* H-transfer step from adsorbed CH$_3$C(C)CHC to the Ru(0001) surface, CH$_3$C(C)CHC* → CH$_2$C(C)CHC* + H*: RPBE//rev-vdW-DF2 activation energy from the adsorbed reactant 1.00 eV